First-principles data

compound  system  functional  remark  segregation energy at the most favorable site relative to the corresponding bulk TiSi<sub>2</sub> site, negative if segregating [eV]
substitutional S on Ti sites at the (131) twin boundary in C54 TiSi<sub>2</sub>  1.37 solute atoms nm⁻², cell setting with a shortest and c longest  r2SCAN meta-GGA  not checked against measurements  -0.79